Within SG4, Ag4In (I4/m) is found to have an average DOS within approximately ±0.4 eV of the Fermi level of 0.279 states/eV per atom.
Within r2SCAN+rVV10, Mg₂Pt₂Ga (C2/m) is found to have an average DOS within approximately ±0.4 eV of the Fermi level of 0.304 states/eV per atom.
Within HSE, MgIn₂Ru₃Ir₃Sn₃ (Imm2) is found to have an average DOS within approximately ±0.4 eV of the Fermi level of 0.149 states/eV per atom and an alloy formation enthalpy from the F4̄3m parent compounds MgRuIrSn and InRuIrSn of -33.20 meV atom⁻¹.
Cd₃Sn₃Se₂Te₄ (C2/m) was studied in r²SCAN, where its average DOS within approximately ±0.4 eV of the Fermi level equals 0.158 states/eV per atom.
PdPt₂Sn₄ (Cm) was studied in GGA-PBEsol, where its average DOS within approximately ±0.4 eV of the Fermi level equals 0.348 states/eV per atom, its GH equals 39.75 GPa, its VRH Young's modulus equals 107.4 GPa, its highest zone-center phonon frequency of the computed cell equals 199.7 cm⁻¹, its alloy formation enthalpy from the C2/m parent compounds Pd₃Sn₄ and Pt₃Sn₄ equals -11.27 meV atom⁻¹ and its Voigt-Reuss-Hill Poisson ratio ν_VRH equals 0.351.
Within optB86b-vdW, TiNb₂Ni₂Ru (I4/mmm) is found to have an average DOS within approximately ±0.4 eV of the Fermi level of 0.849 states/eV per atom.
Within rev-vdW-DF2, Ti₆HfNb₂In₃ (Cmmm) (under biaxial strain of +1.2% in the (001) plane) is found to have an average DOS within approximately ±0.4 eV of the Fermi level of 1.227 states/eV per atom.
Y₂InP (C2/m) was studied in N12, where its average DOS within approximately ±0.4 eV of the Fermi level equals 0.516 states/eV per atom.